DFT results

the aqueous cleavage of the Si-O bond of Si(OSiH3)3-OH (a cluster model of SiO2) by HF2⁻ with NH4⁺, 3 further explicit waters, etchant at 1 mol/L, its parts already together, associative path; ωB97M-V/C-PCM//B3LYP-D4 (remark: this method missed its lab check); G<sub>rel</sub> of the reactant complex (RC) at 25 °C, with the infinitely separated reactants set to zero 28.4 kJ/mol; Gibbs free energy of the first transition state (Si-F bond formation) relative to the separated reactants at 25 °C 59.2 kJ/mol; Gibbs energy change from the separated reactants to the first intermediate (adduct) at 25 °C 38.6 kJ/mol; ΔG of TS2 vs. separated reactants (H transfer, 25 °C) 45.4 kJ/mol; ΔG of the second intermediate vs. separated reactants (adduct, 25 °C) 35.1 kJ/mol; free energy at 25 °C of the third activated complex (cleavage of the Si-O bond) with the separated reactants taken as zero 47.1 kJ/mol
bare Ru(0001), reaction Ta(NMe2)5 → C10H29N5Ta* + H* (by C-H scission; Ta(NMe2)5 = pentakis(dimethylamido)tantalum) at a full inhibitor layer of acetylacetone (enol) (bound by Hacac → C5H7O2* + ½ H2; 2.5 per nm²), 1.57 nm² cell; rev-vdW-DF2//r2SCAN+rVV10 (remark: not checked against measurements); saddle-point energy relative to the isolated reactants 0.40 eV; activation barrier from the adsorbed state 1.31 eV; change in transition-state energy on inhibition, inhibited minus uninhibited, most favourable site on each surface 1.86 eV
MeNH2 adsorbed on amorphous SiO2 with 4.1 OH per nm², coverage 0.69 per nm², intact; RPA@PBEsol//r2SCAN+rVV10 (remark: the same calculation in CCSD(T)-corrected RPA+rSE missed its lab check; one small patch, and a learned potential made the glass; the surface is metastable, as it has a lower form); adsorbate binding energy E<sub>b</sub> (more negative = stronger binding) -0.81 eV
Mo(110) (clean surface), reaction [C4H9S]* + TaCl5 → Cl* + [C4H9S]TaCl4 at a full inhibitor layer of butanethiol (bound by BuSH → C4H9S* + ½ H2; 5.9 per nm²), 1.54 nm² supercell, gas pressure 10 Pa; transition-state theory on rev-vdW-DF2//r2SCAN+rVV10 (remark: not checked against measurements; an inhibitor lifts off the surface, over an unknown barrier; from a constrained structure, not a true saddle; includes a rearrangement of the surface; the separated products may be too high; the top may be a constrained point on the way into the layer; with estimated vibrations); log10 of the net rate per site in s⁻¹ at 250 °C, ignoring competing reactions -15.8; log10 of the net rate per site in s⁻¹ at 400 °C, ignoring competing reactions -12.3; log10 of the net rate per site in s⁻¹ at 550 °C, ignoring competing reactions -10.1